Simulation summary

RPBE on r2SCAN geometries gives one impact of a neutral 15 eV Ar atom on clean β-Si<sub>3</sub>N<sub>4</sub> (0001) surface after reconstruction (incident along the normal, aimed at a point 0.1 Å from the highest Si atom, on a line that passes 0.10 Å from Si 0.6 Å below the top and 1.66 Å from N at the top, slab at 0 K, at the moment of the greatest force on the projectile) (remark: not checked against measurements; one trajectory, not a mean) a potential energy (relative to the slab at rest and the projectile far away) of 9.84 eV.

r2SCAN+rVV10 on r2SCAN geometries gives one impact of a neutral 25 eV H atom on H-terminated Si(100)-(2×1) (one H per dimer atom) (incident along the normal, aimed at a point 0.1 Å from the highest Si atom, on a line that passes 0.58 Å from H 1.4 Å above the top and 0.10 Å from Si at the top, slab at 0 K, at the moment of the greatest force on the projectile) (remark: not checked against measurements; the pseudopotentials make the closest collision's repulsion too low; one trajectory, not a mean) a potential energy (relative to the slab at rest and the projectile far away) of 20.71 eV.